Calculated properties

K2BaZn2S4 (space group C2/m, no. 12) by r²SCAN+rVV10 -> m*h,b 0.45 m0, hole effective mass at 13° from the normal to the ab plane 6.9 m0, hole mass 13° off the a-axis 13 m0